formula & space group & case & functional & remark & defect formation energy [eV] \\
\hline
MgZnSe2 & Cm & neutral antisite Mg on the Zn sublattice (Mg_Zn) (site 3 of 3), 24-atom cell, μ_i = μ_i(pure element) & HSE06 & doubtful: it includes the strain energy of another functional's geometry & -1.06 \\
AgCu3Zn4 & P4/mmm & neutral antisite Ag on the Cu sublattice (Ag_Cu) (site 2 of 3), 32-atom cell, μ_i = μ_i(pure element) & r2SCAN+SOC & doubtful: it includes the strain energy of another functional's geometry & 0.12 \\
CaMg8Cu4 & C2/m & neutral missing Mg atom (v_Mg) (12-fold site), 26-atom cell, μ_i = μ_i(pure element) & PBEsol & - & 0.89 \\
SnGe8Si3 & Pm & neutral missing Si atom (v_Si) (site 3 of 3), 24-atom cell, μ_i = μ_i(pure element) & TPSS & doubtful: it includes the strain energy of another functional's geometry & 1.83 \\
ScOsGe & P-62m & neutral missing Os atom (v_Os), 27-atom cell, μ_i = μ_i(pure element) & HSE06 & doubtful: it includes the strain energy of another functional's geometry & 1.48 \\
BaPdP & P-6m2 & neutral missing Ba atom (v_Ba), 24-atom cell, μ_i = μ_i(pure element) & rev-vdW-DF2 & doubtful: it includes the strain energy of another functional's geometry & 4.38 \\
ZrCoPt2 & P4/mmm & neutral missing Zr atom (v_Zr), 32-atom cell, μ_i = μ_i(pure element) & r2SCAN & - & 3.71 \\
LiFeO3 & R-3 & neutral H at an interstitial site (H_i), 40-atom cell, μ_i = μ_i(pure element) & PBEsol & doubtful & -1.23 \\
MgC5P2H16O9Cl2 & P-1 & neutral C vacancy (site 3 of 5), 70-atom cell, from the pure elements & r2SCAN+rVV10 & - & 0.84 \\
GaAl5N5P & Cm & neutral N vacancy (site 4 of 5), 36-atom cell, from the pure elements & MACE-MPA-0 (machine-learned potential) & - & 5.22 \\
Ba3TaSn2O9 & P2/m & neutral Ba vacancy (site 1 of 2), 30-atom cell, from the pure elements & optB88-vdW & doubtful: it includes the strain energy of another functional's geometry & 4.03 \\
V6IrAu & Pm-3 & neutral B at an interstitial site (B_i), 32-atom cell, μ_i = μ_i(pure element) & HSE06 & doubtful: it includes the strain energy of another functional's geometry & 1.45 \\
Pb4S3Se & Cmmm & neutral antisite Se on the S sublattice (Se_S) (site 2 of 2), 32-atom cell, μ_i = μ_i(pure element) & PET-OMat-S (machine-learned potential) & - & -0.02 \\
In2GaPAs2 & P3m1 & neutral antisite Ga on the In sublattice (Ga_In) (site 1 of 4), 48-atom cell, μ_i = μ_i(pure element) & vdW-DF3-opt2 & doubtful: it includes the strain energy of another functional's geometry & -0.35 \\
La5Pt2Sn & Fmmm & neutral La-on-Pt antisite (site 1 of 2), 32-atom cell, from the pure elements & r2SCAN & - & 3.57 \\
RbScSe2O6 & P63mc & neutral missing O atom (v_O) (3-fold site), 40-atom cell, μ_i = μ_i(pure element) & MACE-MPA-0 (machine-learned potential) & - & 2.92 \\
Ag7Al & C2/m & neutral missing Ag atom (v_Ag) (next to 10 Ag and 2 Al), 32-atom simulation cell, Ag-rich chemical potentials & r2SCAN & - & 0.78 \\
Ba2CuSn3 & Fmmm & neutral missing Ba atom (v_Ba) (next to 4 Cu and 8 Sn), 24-atom cell, μ_i = μ_i(pure element) & PET-OMat-S (machine-learned potential) & - & 2.66 \\
MgLa2Pt3Zn4 & P-4m2 & neutral Zn interstitial, 30-atom cell, from the pure elements & PBEsol & - & 0.85 \\
TiPt4S10 & P-3m1 & neutral missing Pt atom (v_Pt) (site 1 of 2), 45-atom cell, μ_i = μ_i(pure element) & PET-OMat-S+D3(BJ) (machine-learned potential) & - & 4.53 \\
La2Ru2GeSi & P4mm & neutral antisite Ge on the Si sublattice (Ge_Si), 24-atom cell, μ_i = μ_i(pure element) & optB88-vdW & doubtful: it includes the strain energy of another functional's geometry & 0.33 \\
MnSnSe4 & C2/m & neutral missing Se atom (v_Se) (next to 2 Mn and 1 Sn), 36-atom cell, μ_i = μ_i(pure element) & BEEF-vdW & doubtful: it includes the strain energy of another functional's geometry & 0.69 \\
YZn6Ga2 & P4/mmm & neutral missing Y atom (v_Y), 36-atom cell, μ_i = μ_i(pure element) & PET-OMAD-S (machine-learned potential) & - & 3.14 \\
In3Ga4P3As4 & R3m & neutral antisite In on the Ga sublattice (In_Ga) (site 4 of 4), 42-atom cell, μ_i = μ_i(pure element) & HSE06 & doubtful: it includes the strain energy of another functional's geometry & 0.28 \\
TiTa3Nb2C3 & P3m1 & neutral missing C atom (v_C) (site 3 of 3), 36-atom cell, μ_i = μ_i(pure element) & PBEsol & - & 2.65 \\
HfRhSn & P-62c & neutral Sn-on-Rh antisite (10-fold site), 36-atom cell, from the pure elements & MACE-MPA-0 (machine-learned potential) & - & 2.39 \\
PtNiCu6 & C2/m & neutral Pt-on-Cu antisite (next to 8 Cu, 1 Ni and 3 Pt), 32-atom cell, from the pure elements & PET-OMat-S (machine-learned potential) & - & -0.04 \\
LiLa₂AuO₂Te₂ & P4̄m2 & neutral Au-on-Te antisite, 32-site supercell, all Δμ = 0 relative to the elemental phases & vdW-DF-cx & doubtful: it includes the strain energy of another functional's geometry & 2.07 \\
IrCuAl2 & Fm-3m & neutral Al vacancy, 32-atom cell, from the pure elements & r2SCAN+rVV10+SOC & doubtful & 1.99 \\
Ti4TaNb3C8 & C2/m & neutral antisite Ta on the Ti sublattice (Ta_Ti) (site 1 of 2), 48-atom cell, μ_i = μ_i(pure element) & r2SCAN & - & 0.53 \\
Zn2SSe & Cm & neutral missing Se atom (v_Se) (site 1 of 3), 36-atom cell, μ_i = μ_i(pure element) & rSCAN & doubtful: it includes the strain energy of another functional's geometry & 3.95 \\
MgCu2 & P63/mmc & neutral Cu vacancy (site 1 of 2), 36-atom cell, Cu-rich & PET-MAD-S 1.6 (machine-learned potential) & - & 1.01 \\